{"formula": "Cd3Mg3S2Se4", "sg": "P-3m1", "xc": "DFT (PBEsol)", "direction-averaged hole mass mh (harmonic mean) [m0]": 0.498, "shear modulus (VRH average) [GPa]": 39.65, "Young's modulus (Voigt–Reuss–Hill average) [GPa]": 100.4, "C11 [GPa]": 123.8, "C12 [GPa]": 43.92}
{"formula": "Ca2LaTaO6", "sg": "R-3", "xc": "DFT (r2SCAN)", "direction-averaged hole mass mh (harmonic mean) [m0]": 2.870}
{"formula": "BeCd2Se3", "sg": "P3m1", "xc": "DFT (r2SCAN)", "direction-averaged hole mass mh (harmonic mean) [m0]": 0.357}
{"formula": "Al3PAs2", "sg": "P3m1", "xc": "rSCAN", "direction-averaged hole mass mh (harmonic mean) [m0]": 0.301}
{"formula": "Rb2AuI", "sg": "R-3m", "xc": "BLYP", "remark": "doubtful", "direction-averaged hole mass mh (harmonic mean) [m0]": 4.670}
{"formula": "NaAg2BiCl6", "sg": "R3", "xc": "DFT (r2SCAN)", "remark": "doubtful", "direction-averaged hole mass mh (harmonic mean) [m0]": 1.835}
{"formula": "Na2BaSiTe4", "sg": "I-42m", "xc": "BLYP", "direction-averaged hole mass mh (harmonic mean) [m0]": 0.758}
{"formula": "Y3Lu3WO12", "sg": "R3", "xc": "BLYP", "remark": "doubtful", "direction-averaged hole mass mh (harmonic mean) [m0]": 2.262}
{"formula": "Na2CaHfTe4", "sg": "P2/m", "xc": "optB88-vdW", "remark": "doubtful: the gap is so narrow that the bands may be inverted", "direction-averaged hole mass mh (harmonic mean) [m0]": 0.271}
{"formula": "zinc silicon nitride", "sg": "P3m1", "xc": "DFT-LDA", "direction-averaged hole mass mh (harmonic mean) [m0]": 0.708}
{"formula": "BeCdZn2O4", "sg": "R3m", "xc": "PBEsol+U", "remark": "doubtful", "direction-averaged hole mass mh (harmonic mean) [m0]": 0.771}
{"formula": "Cs2HgClBr3", "sg": "Immm", "xc": "r2SCAN+rVV10+SOC", "direction-averaged hole mass mh (harmonic mean) [m0]": 0.563}